K2Tl3InBr6 (C2) / r2SCAN / direction-averaged optical dielectric constant: 3.884 / long-wavelength refractive index n_∞ averaged over polarisation directions: 1.971
Te3SeO8 (C2), at 4 GPa / PET-MAD-S 1.6 (machine-learned potential) (remark: without LO-TO splitting) / maximum zone-center phonon frequency (no LO-TO splitting): 813 cm-1
Zn2Cd3S3Se2 (R3m) / OFR2 / m_h* (harmonic average over directions): 0.327 m₀
PtRuCuAl (P4_2/mmc) / HSE06 (remark: doubtful) / lowest optical phonon frequency at Γ (imaginary shown as negative): 86.02 cm-1
ordered AlP0.25As0.75 (P-4m2), +3% biaxial strain in the (001) plane / HSE06 / calculated smallest valence-to-conduction band gap at the same k-point: 1.830 eV
TaTi2Ru (P4/mmm), on the lattice of ZrTi2Ru / r2SCAN / electrical resistivity at 300 K: 40.7 μΩ·cm
Ba2Ir2AgRhB4 (C222) / PBEsol / bulk modulus K: 92 GPa
BaMgZrSe4 (P4/nbm) / PET-OMAD-S+D3(BJ) (machine-learned potential) / ΔE_f: -1.36 eV per atom
ordered Ta1.5Nb0.5W3Ti (Immm) / rVV10 / density of electronic states g(E) within roughly 0.4 eV on either side of the Fermi level: 0.962 states/eV per atom
VPd2Al (Fm-3m), on the lattice of VNi2Al / r2SCAN+rVV10 / net magnetization: 0.54 μ_B/atom
Sc2AsTe (C2/m) / PET-MAD-S 1.6 (machine-learned potential) / mean atomic volume: 22.9 Å³ per atom
Ti2IrSi5 (C222) / WC (remark: doubtful: it includes the strain energy of another functional's geometry) / ΔE_f: -0.55 eV per atom
Sn3PbSi2 (Imm2), on the lattice of Sn3GeSi2 / PBEsol / calculated band-gap energy: 0.00 eV
ordered Mg0.25Cd0.25Hg0.25Zn0.25Te (Pm) / GW (G0W0@HSE06) / calculated band-gap energy: 1.80 eV
In2SnSe (I-42d) / PET-OMAD-S (machine-learned potential) / mean atomic volume: 32.4 Å³ per atom
Sn4PbSeTe4 (R3m) / SevenNet-0 (machine-learned potential) / ΔE_f: -0.37 eV per atom
TaS2H (R3m) / HSE06+D3 / lowest optical phonon frequency at Γ (imaginary shown as negative): 271.1 cm-1
Fe (Fm-3m) / PBEsol (remark: doubtful) / bulk modulus K: 321 GPa [measured: Fe (Im-3m): bulk modulus = 170 GPa (isothermal)]
WIr3O8 (R-3) / r2SCAN / phonon-induced electrical resistivity parallel to the basal plane at 300 K: 23.28 μΩ·cm / ρ_c (phonon-limited, 300 K): 90.67 μΩ·cm / electron-phonon mass enhancement parameter λ: 0.169 / average distance an electron travels between collisions at 300 K: 9.492 nm
ordered V2BSn0.5Ge0.5 (P-6m2) / HSE06 / density of electronic states g(E) within roughly 0.2 eV on either side of the Fermi level: 0.453 states/eV per atom
Cu3Al5 (P-6m2) / optB86b-vdW / density of electronic states g(E) within roughly 0.2 eV on either side of the Fermi level: 0.279 states/eV per atom
Ba5Bi2OS (P4/mmm) / MACE-MPA-0 (machine-learned potential) / lowest optical phonon frequency at Γ (imaginary shown as negative): -100.2 cm-1
CuTlSSe (I2_12_12_1) / PET-MAD-S 1.6 (machine-learned potential) (remark: without LO-TO splitting) / maximum zone-center phonon frequency (no LO-TO splitting): 282 cm-1
MgNiP (I4/mmm) / r2SCAN+rVV10 / mean atomic volume: 13.8 Å³ per atom